Task: estimate the r2SCAN+rVV10 result for C17H11IN6 (Cc, No. 9).
Answer: I 5p electron count per atom (filled states) 5.8 and iodine 5p band centre (filled states only, valence band top at zero) -0.20 eV

Q: What does r2SCAN+rVV10 shifted to the HSE06 gap give for Rb2NbNiS4 (Fddd)?
A: The theoretical absorption threshold measured from the band-gap energy is 0.01 eV, the E_onset (direct absorption, α = 10/μm) is 2.73 eV, the optical absorption coefficient for vertical transitions at a wavelength of 589 nm is 0.00 per μm and the limiting efficiency of a 0.5-micrometre-thick solar cell based on the direct absorption spectrum is 5.0 %.